DFT results

Q: What does PET-MAD-S 1.6 (machine-learned potential) give for YSc2AlN4 (space group C2/m)?
A: The G_VRH is 134.8 GPa and the VRH-averaged elastic modulus E is 324.6 GPa.